Simulation summary

DFT-PBEsol predicts that LaSiGeTaO8 [I-4m2] ((100)-plane biaxial strain: -0.75%) (remark: doubtful) has an electron band mass of 1.99 mₑ. RPBE gives Ba2ZrPbO6 [P4/mmm] an electron band mass of 0.19 mₑ. SCAN predicts that KLiNb2O6 [R3m] has an electron band mass of 1.90 mₑ. DFT-PBE predicts that PbAl2TiO6 [R32] has an electron band mass of 1.63 mₑ. DFT-PBE gives GeSi6C7 [R3m] (in the unit cell of SnSi6C7) an electron band mass of 0.46 mₑ. DFT-r2SCAN predicts that GeSiO4 [P-6m2] (at 8 GPa) has an electron band mass of 0.57 mₑ. DFT-r2SCAN predicts that alpha-Sr3P2O8 [R-3m] (-1% uniaxial strain along [11-20]) has an electron band mass of 0.45 mₑ. DFT-PBEsol gives maricite NaMnPO4 [Pnma] (-1% biaxial strain in the (100) plane) (remark: not the ground state) an electron band mass of 1.21 mₑ. DFT-PBEsol predicts that CsCu2I3 [Cmcm] ((010)-plane biaxial strain: +0.75%) has an electron band mass of 0.25 mₑ. DFT (LDA) gives SnWO5 [Pm] (remark: doubtful: the gap is so narrow that the bands may be inverted) an electron band mass of 0.41 mₑ. DFT-PBE predicts that ordered Ga0.75In0.25N [Amm2] has an electron band mass of 0.10 mₑ. GLLB-SC predicts that rock-salt MgS has an electron band mass of 0.39 mₑ. DFT-PBE gives CuPt-ordered Ga2PAs [R3m] (+2.25% biaxial strain in the (0001) plane) an electron band mass of 0.04 mₑ. DFT (LDA) gives TiCl4 [P2/c] (remark: doubtful) an electron band mass of 4.01 mₑ. GLLB-SC gives Mg3Cd2ZnSe6 [P1] (ordered P1 structure with 60% unlike-atom pairs) an electron band mass of 0.18 mₑ. DFT-PBEsol gives Al8As7Bi [Pmm2] (remark: doubtful) an electron band mass of 0.29 mₑ. DFT-PBEsol gives ordered Mg0.5Zn0.5Se [P-4m2] ((100) biaxial strain, ε_∥ = +1%, ε_⊥ = 0) an electron band mass of 0.13 mₑ. DFT-PBEsol gives Ge2N2O [Cc] (under uniaxial strain of +1% in the [010] direction) an electron band mass of 0.31 mₑ. mBJ gives ordered In0.2Al0.8N [R-3m] ((0001) biaxial strain, ε_∥ = -2.25%, ε_⊥ = 0) (remark: doubtful) an electron band mass of 0.54 mₑ. DFT-PBEsol gives ordered SrHf0.5Zr0.5O3 [I4/m] an electron band mass of 0.66 mₑ. optB86b-vdW predicts that TaSbO5 [I4mm] (external pressure of 5 GPa) has an electron band mass of 1.10 mₑ. DFT-r2SCAN gives GaB2N2P [P3m1] (on the lattice of AlB2N2P) an electron band mass of 0.42 mₑ. DFT (LDA) predicts that ordered In0.25Ga0.25Al0.5N [P-42m] ((100) biaxial strain, ε_∥ = +4.5%, ε_⊥ = 0) has an electron band mass of 0.18 mₑ. DFT-PBEsol gives TaNb2AsO10 [Pm] (under uniaxial strain of -3% in the [010] direction) (remark: doubtful: the gap is so narrow that the bands may be inverted) an electron band mass of 0.85 mₑ. DFT-PBE predicts that InGa3Al2P6 [P-4m2] has an electron band mass of 0.35 mₑ. DFT-PBEsol predicts that TiSi2GeO8 [P-1] (external pressure of 4 GPa) (remark: doubtful) has an electron band mass of 1.99 mₑ. DFT-PBE predicts that BeZnO2 [I-42d] has an electron band mass of 0.36 mₑ. mBJ gives InScO3 [Cm] (in the unit cell of InGaO3) an electron band mass of 0.51 mₑ. DFT-PBEsol predicts that ordered Sc0.5In0.5N [P4/mmm] (under uniaxial strain of +0.5% in the [110] direction) has an electron band mass of 0.11 mₑ. DFT-PBE gives SrZnO2 [Pnma] an electron band mass of 0.31 mₑ. DFT (LDA) predicts that GaAs ((001) biaxial strain, ε_∥ = -3%, ε_⊥ = 0) has an electron band mass of 0.05 mₑ. Experiment gives unstrained GaAs (F-43m) an electron mass of 0.067 m_e (bulk). DFT-PBEsol predicts that ordered MoSe1.5Te0.5 [P3m1] ((0001)-plane biaxial strain: +1.6%) has an electron band mass of 0.70 mₑ.